With DFT-r2SCAN, we obtain for tetragonal Mn3B [P42/n, tetragonal] (remark: the magnetic order is undecided) a net spin moment of 0.30 Bohr magnetons per atom.